Computed values

crystal & space group & system & theory & ΔEf [eV] \\
\hline
Zr7In & Fm-3m & neutral Zr vacancy (next to 2 In and 10 Zr), 32-atom cell, In-rich & r2SCAN meta-GGA & 2.05 \\